First-principles data

| Crystal | Space group | Functional | Calculated direct gap E$_g$,dir [eV] |
|---|---|---|---|
| K$_4$TlInCl$_6$ | C2/m, monoclinic | hybrid DFT (HSE06) | 4.328 |